Q: What does rev-vdW-DF2 give for SrCaBr2Cl2 [R3m] (remark: doubtful: the cell and its end members may not have kept one structure)?
A: The E_mix (ref. SrCaCl4 and SrCaBr4, both R-3m) is 17.04 meV per atom.